TiI4(g) + 2 SiCl4(g) + 6 H2(g) → TiSi2(s) + 8 HCl(g) + 4 HI(g) by rev-vdW-DF2 (remark: this method missed its lab check, putting depositions too far uphill) → electronic energy change of the reaction, ΔE 8.72 eV, reaction Gibbs energy at 200 °C with all gaseous species at partial pressures of 1 bar 6.32 eV, reaction Gibbs energy at 300 °C with all gaseous species at partial pressures of 1 bar 5.85 eV, reaction Gibbs energy at 400 °C with all gaseous species at partial pressures of 1 bar 5.37 eV
reaction Mo((CH3)3CN)2(N(CH3)2)2(g) + 2 SiH3CH3(g) → MoSi2(s) + 2 CH3C(CH2)CH3(g) + 2/3 CH2CCH2(g) + 2 CH3NCH2(g) + 20/3 H2(g) + N2(g) by rev-vdW-DF2 (remark: this method missed its lab check, putting depositions too far uphill) → electronic energy change of the reaction, ΔE 4.80 eV, reaction Gibbs energy at 200 °C with all gaseous species at partial pressures of 1 bar -2.25 eV, reaction Gibbs energy at 300 °C with all gaseous species at partial pressures of 1 bar -3.47 eV, reaction Gibbs energy at 400 °C with all gaseous species at partial pressures of 1 bar -4.71 eV
reaction 2 Ni(iPr-amd)2(g) + 7 Al(CH3)3(g) → Ni2Al3(s) + 4 Al(iPr-amd)(CH3)2(g) + 13/3 CH3CCH(g) + 65/6 H2(g), iPr-amd: N,N'-diisopropylacetamidinate by rev-vdW-DF2 (remark: this method missed its lab check, putting depositions too far uphill) → electronic energy change of the reaction, ΔE 0.48 eV, reaction Gibbs energy at 200 °C with all gaseous species at partial pressures of 1 bar -6.06 eV, reaction Gibbs energy at 300 °C with all gaseous species at partial pressures of 1 bar -7.06 eV, reaction Gibbs energy at 400 °C with all gaseous species at partial pressures of 1 bar -8.08 eV
the reaction Co(tmeda)Cl2(g) + 1/2 (CH3)3CNH2(g) → Co(s) + 5/6 tmeda(g) + 1/2 CH3C(CH2)NH2(g) + 7/12 C2H4(g) + 1/3 HCN(g) + 2 HCl(g), tmeda: tetramethylethylenediamine by RPBE//rev-vdW-DF2 (remark: this method missed its lab check, putting depositions too far uphill) → electronic energy change of the reaction, ΔE 1.94 eV, reaction Gibbs energy at 200 °C with all gaseous species at partial pressures of 1 bar -0.38 eV, reaction Gibbs energy at 300 °C with all gaseous species at partial pressures of 1 bar -0.79 eV, reaction Gibbs energy at 400 °C with all gaseous species at partial pressures of 1 bar -1.19 eV
reaction Ru(EtCp)(dmpd)(g) + 25 H2O(g) → Ru(s) + 11 CO2(g) + 3 CO(g) + 35 H2(g), dmpd: 2,4-dimethylpentadienyl by optB88-vdW//rev-vdW-DF2 (remark: this method missed its lab check, putting depositions too far uphill) → electronic energy change of the reaction, ΔE 14.40 eV, reaction Gibbs energy at 200 °C with all gaseous species at partial pressures of 1 bar -4.37 eV, reaction Gibbs energy at 300 °C with all gaseous species at partial pressures of 1 bar -6.95 eV, reaction Gibbs energy at 400 °C with all gaseous species at partial pressures of 1 bar -9.63 eV
reaction 1/4 [CuCl]4(g) + 1/2 HCOOH(g) → Cu(s) + 1/2 CO2(g) + HCl(g) by rev-vdW-DF2 (remark: this method missed its lab check, putting depositions too far uphill) → electronic energy change of the reaction, ΔE -0.13 eV, reaction Gibbs energy at 200 °C with all gaseous species at partial pressures of 1 bar -0.59 eV, reaction Gibbs energy at 300 °C with all gaseous species at partial pressures of 1 bar -0.67 eV, reaction Gibbs energy at 400 °C with all gaseous species at partial pressures of 1 bar -0.75 eV
reaction ZrCp2Cl2(g) + 2 SiH4(g) → ZrSi2(s) + 2 CpH(g) + 2 H2(g) + 2 HCl(g) by optB88-vdW//rev-vdW-DF2 (remark: this method missed its lab check, putting depositions too far uphill) → electronic energy change of the reaction, ΔE 3.52 eV, reaction Gibbs energy at 200 °C with all gaseous species at partial pressures of 1 bar 1.60 eV, reaction Gibbs energy at 300 °C with all gaseous species at partial pressures of 1 bar 1.21 eV, reaction Gibbs energy at 400 °C with all gaseous species at partial pressures of 1 bar 0.82 eV
process RhH(PF3)4(gas) + 1/2 O3(gas) → Rh(solid) + 4 PF3(gas) + 1/2 O2(gas) + 1/2 H2O(gas) by optB88-vdW//rev-vdW-DF2 (remark: this method missed its lab check, putting depositions too far uphill) → electronic energy change of the reaction, ΔE -0.03 eV, reaction Gibbs energy at 200 °C with all gaseous species at partial pressures of 1 bar -2.81 eV, reaction Gibbs energy at 300 °C with all gaseous species at partial pressures of 1 bar -3.35 eV, reaction Gibbs energy at 400 °C with all gaseous species at partial pressures of 1 bar -3.88 eV
reaction 19/7 Mo5Si3(s) + Mo((CH3)3CN)2(N(CH3)2)2(g) → 18/7 MoSi2(s) + Si3N4(s) + 12 MoC(s) + 15 H2(g) by rev-vdW-DF2 (remark: this method missed its lab check, putting depositions too far uphill) → electronic energy change of the reaction, ΔE -3.82 eV, reaction Gibbs energy at 200 °C with all gaseous species at partial pressures of 1 bar -13.99 eV, reaction Gibbs energy at 300 °C with all gaseous species at partial pressures of 1 bar -15.39 eV, reaction Gibbs energy at 400 °C with all gaseous species at partial pressures of 1 bar -16.83 eV
net deposition reaction 5MoOCl4(g) + 13SiH4(g) = Mo5Si3(s) + 5SiCl4(g) + 5SiO(g) + 26H2(g) by optB88-vdW//rev-vdW-DF2 (remark: this method missed its lab check, putting depositions too far uphill) → electronic energy change of the reaction, ΔE -7.38 eV, reaction Gibbs energy at 200 °C with all gaseous species at partial pressures of 1 bar -17.79 eV, reaction Gibbs energy at 300 °C with all gaseous species at partial pressures of 1 bar -19.76 eV, reaction Gibbs energy at 400 °C with all gaseous species at partial pressures of 1 bar -21.77 eV
reaction Co(acac)3(g) + 2 SiH3CH3(g) → CoSi2(s) + 11/5 CH2CCCCH2(g) + 6 CO(g) + 121/10 H2(g), acac: acetylacetonate by rev-vdW-DF2 (remark: this method missed its lab check, putting depositions too far uphill) → electronic energy change of the reaction, ΔE 18.39 eV, reaction Gibbs energy at 200 °C with all gaseous species at partial pressures of 1 bar 4.17 eV, reaction Gibbs energy at 300 °C with all gaseous species at partial pressures of 1 bar 1.76 eV, reaction Gibbs energy at 400 °C with all gaseous species at partial pressures of 1 bar -0.67 eV
reaction 5/2 [Al(N(CH3)2)3]2(g) + ZrCpCl3(g) → ZrAl3(s) + AlCp(g) + AlCl3(g) + 15 CH3NCH2(g) + 15/2 H2(g) by optB88-vdW//rev-vdW-DF2 (remark: this method missed its lab check, putting depositions too far uphill) → electronic energy change of the reaction, ΔE 28.86 eV, reaction Gibbs energy at 200 °C with all gaseous species at partial pressures of 1 bar 10.34 eV, reaction Gibbs energy at 300 °C with all gaseous species at partial pressures of 1 bar 7.09 eV, reaction Gibbs energy at 400 °C with all gaseous species at partial pressures of 1 bar 3.83 eV
reaction Ni(dmap)2(g) + 2 SiH4(g) → NiSi2(s) + Hdmap(g) + CH3N(CH3)CH2C(CH3)O(g) + 4 H2(g), Hdmap: 1-dimethylamino-2-propanol, dmap: 1-dimethylamino-2-propoxide by optB88-vdW//rev-vdW-DF2 (remark: this method missed its lab check, putting depositions too far uphill) → electronic energy change of the reaction, ΔE -0.85 eV, reaction Gibbs energy at 200 °C with all gaseous species at partial pressures of 1 bar -3.15 eV, reaction Gibbs energy at 300 °C with all gaseous species at partial pressures of 1 bar -3.58 eV, reaction Gibbs energy at 400 °C with all gaseous species at partial pressures of 1 bar -4.03 eV
deposition of solid W from one WF6(g) and 3 H2O(g), releasing 3/2 O2(g) and 6 HF(g) by r²SCAN+rVV10//rev-vdW-DF2 (remark: this method missed its lab check, putting depositions too far uphill) → electronic energy change of the reaction, ΔE 10.38 eV, reaction Gibbs energy at 200 °C with all gaseous species at partial pressures of 1 bar 7.86 eV, reaction Gibbs energy at 300 °C with all gaseous species at partial pressures of 1 bar 7.38 eV, reaction Gibbs energy at 400 °C with all gaseous species at partial pressures of 1 bar 6.90 eV
reaction MoCp2Cl2(g) + 5/4 (CH3)2NNH2(g) → Mo(s) + 7/4 CpH(g) + 5/4 CH3NCH2(g) + 5/4 HCN(g) + 2 HCl(g) by optB88-vdW//rev-vdW-DF2 (remark: this method missed its lab check, putting depositions too far uphill) → electronic energy change of the reaction, ΔE 3.30 eV, reaction Gibbs energy at 200 °C with all gaseous species at partial pressures of 1 bar -0.34 eV, reaction Gibbs energy at 300 °C with all gaseous species at partial pressures of 1 bar -0.99 eV, reaction Gibbs energy at 400 °C with all gaseous species at partial pressures of 1 bar -1.64 eV
reaction 3/2 [Al(N(CH3)2)3]2(g) + Ni(CH2CHCH2)Cp(g) → NiAl(s) + Al(N(CH3)2)2Cp(g) + Al(CH2CHCH2)(N(CH3)2)2(g) + 5 CH3NCH2(g) + 5/2 H2(g) by r²SCAN+rVV10//rev-vdW-DF2 (remark: this method missed its lab check, putting depositions too far uphill) → electronic energy change of the reaction, ΔE 9.23 eV, reaction Gibbs energy at 200 °C with all gaseous species at partial pressures of 1 bar 2.65 eV, reaction Gibbs energy at 300 °C with all gaseous species at partial pressures of 1 bar 1.49 eV, reaction Gibbs energy at 400 °C with all gaseous species at partial pressures of 1 bar 0.31 eV
reaction Ni(acac)2(g) + 6 NH3(g) → Ni(s) + 6 HCN(g) + 4 CO(g) + 13 H2(g), acac: acetylacetonate by RPBE//rev-vdW-DF2 (remark: this method missed its lab check, putting depositions too far uphill) → electronic energy change of the reaction, ΔE 17.22 eV, reaction Gibbs energy at 200 °C with all gaseous species at partial pressures of 1 bar 3.49 eV, reaction Gibbs energy at 300 °C with all gaseous species at partial pressures of 1 bar 1.30 eV, reaction Gibbs energy at 400 °C with all gaseous species at partial pressures of 1 bar -0.92 eV
the reaction Pt(CH2CHCH2)2(g) + O3(g) → Pt(s) + 2 CH2CCH2(g) + O2(g) + H2O(g) by RPBE//rev-vdW-DF2 (remark: this method missed its lab check, putting depositions too far uphill) → electronic energy change of the reaction, ΔE -1.93 eV, reaction Gibbs energy at 200 °C with all gaseous species at partial pressures of 1 bar -3.67 eV, reaction Gibbs energy at 300 °C with all gaseous species at partial pressures of 1 bar -4.00 eV, reaction Gibbs energy at 400 °C with all gaseous species at partial pressures of 1 bar -4.33 eV
reaction Ir(acac)(CO)2(g) + 3/2 N2H4(g) → Ir(s) + 3 HCN(g) + 4 CO(g) + 5 H2(g), acac: acetylacetonate by r²SCAN+rVV10//rev-vdW-DF2 (remark: this method missed its lab check, putting depositions too far uphill) → electronic energy change of the reaction, ΔE 8.96 eV, reaction Gibbs energy at 200 °C with all gaseous species at partial pressures of 1 bar 1.04 eV, reaction Gibbs energy at 300 °C with all gaseous species at partial pressures of 1 bar -0.29 eV, reaction Gibbs energy at 400 °C with all gaseous species at partial pressures of 1 bar -1.63 eV
reaction 3 HfI4(g) + 9/2 N2H4(g) → Hf3N4(s) + 3/2 N2(g) + 2 NH3(g) + 12 HI(g) by rev-vdW-DF2 (remark: this method missed its lab check, putting depositions too far uphill) → electronic energy change of the reaction, ΔE 0.25 eV, reaction Gibbs energy at 200 °C with all gaseous species at partial pressures of 1 bar -6.21 eV, reaction Gibbs energy at 300 °C with all gaseous species at partial pressures of 1 bar -7.17 eV, reaction Gibbs energy at 400 °C with all gaseous species at partial pressures of 1 bar -8.14 eV
reaction 2 Co(EtCp)2(g) + SiHCl3(g) → Co2Si(s) + 11/3 cyclo[C(CHCH3)CHCHCHCH](g) + 7/6 C2H4(g) + 3 HCl(g) by RPBE//rev-vdW-DF2 (remark: this method missed its lab check, putting depositions too far uphill) → electronic energy change of the reaction, ΔE 3.77 eV, reaction Gibbs energy at 200 °C with all gaseous species at partial pressures of 1 bar -0.31 eV, reaction Gibbs energy at 300 °C with all gaseous species at partial pressures of 1 bar -1.07 eV, reaction Gibbs energy at 400 °C with all gaseous species at partial pressures of 1 bar -1.82 eV
the reaction Ni(CO)4(g) → Ni(s) + 2 C(s) + 2 CO2(g) by rev-vdW-DF2 (remark: this method missed its lab check, putting depositions too far uphill) → electronic energy change of the reaction, ΔE -2.22 eV, reaction Gibbs energy at 200 °C with all gaseous species at partial pressures of 1 bar -2.36 eV, reaction Gibbs energy at 300 °C with all gaseous species at partial pressures of 1 bar -2.40 eV, reaction Gibbs energy at 400 °C with all gaseous species at partial pressures of 1 bar -2.44 eV
reaction RuCl2(CO)3(g) + 5/2 AlH(CH3)2(g) → RuAl(s) + 5/4 Al(CH3)2Cl(g) + 1/4 AlCl3(g) + 3 CO(g) + 5/2 CH4(g) by r²SCAN+rVV10//rev-vdW-DF2 (remark: this method missed its lab check, putting depositions too far uphill) → electronic energy change of the reaction, ΔE -4.36 eV, reaction Gibbs energy at 200 °C with all gaseous species at partial pressures of 1 bar -6.05 eV, reaction Gibbs energy at 300 °C with all gaseous species at partial pressures of 1 bar -6.42 eV, reaction Gibbs energy at 400 °C with all gaseous species at partial pressures of 1 bar -6.78 eV
the reaction Ni(EtCp)2(g) + SiCl4(g) + H2(g) → NiSi(s) + 2 cyclo[C(CHCH3)CHCHCHCH](g) + 4 HCl(g) by rev-vdW-DF2 (remark: this method missed its lab check, putting depositions too far uphill) → electronic energy change of the reaction, ΔE 3.38 eV, reaction Gibbs energy at 200 °C with all gaseous species at partial pressures of 1 bar 0.90 eV, reaction Gibbs energy at 300 °C with all gaseous species at partial pressures of 1 bar 0.44 eV, reaction Gibbs energy at 400 °C with all gaseous species at partial pressures of 1 bar -0.02 eV